Calculated properties

With OFR2, we obtain for CoAu6In2 [C2/m] a near-Fermi-level density of states (DOS, window half-width ≈ 0.2 eV) of 0.331 states/eV per atom, a spin polarisation of the electronic states near the Fermi level of -12.05 % and a maximum local spin moment of 1.808 μB.

Calculations on Pb$_3$Zn$_2$S$_5$ [I4/mmm] with HISS+SOC yield a computed minimum direct band gap of 0.697 eV and a hole eff. mass (directional harmonic avg.) of 0.290 m₀.

Calculations on Sn$_3$Si$_4$C$_3$ [R3m] with r2SCAN meta-GGA yield an enthalpy of formation of 0.60 eV atom⁻¹.

With r2SCAN meta-GGA, we obtain for CrPd$_2$ [P2$_1$/m] a magnetization M of 0.00 Bohr magnetons per atom.

With LAK, we obtain for CaRuO$_4$ [I4$_1$/a] (remark: not the ground state; doubtful: it includes the strain energy of another functional's geometry) an enthalpy of formation of -1.95 eV atom⁻¹.

Calculations on BAl$_6$P$_2$As$_5$ [Imm2] (+1% biaxial strain in the (001) plane) with r2SCAN meta-GGA yield a mean atomic volume of 21.1 Å^3/atom.

Calculations on GeSnSTe [P21/m] with DFT (PBEsol) yield a mean atomic volume of 24.7 Å^3/atom.

With SevenNet-l3i5 (machine-learned potential), we obtain for CoCN$_2$ [P6$_3$/mmc] an enthalpy of formation of 0.28 eV atom⁻¹.